Calculated properties

r2SCAN meta-GGA predicts that the (10-12) hexagonal Fe3 Hf2 Si1 surface in P6_3/mmc has a COOH adsorption energy using the regularized-restored SCAN (r²SCAN) functional of -2.83 eV, a HCOO adsorption energy using the regularized-restored SCAN (r²SCAN) functional of -4.34 eV and a r²SCAN relative adsorption energy ΔΔE_ads(COOH − HCOO) of 1.510 eV. r2SCAN meta-GGA predicts that tetragonal Au5 Hg1 Sr1 in I-4m2 has a COOH adsorption energy using the regularized-restored SCAN (r²SCAN) functional of -1.42 eV, a HCOO adsorption energy using the regularized-restored SCAN (r²SCAN) functional of -2.23 eV and a r²SCAN relative adsorption energy ΔΔE_ads(COOH − HCOO) of 0.816 eV.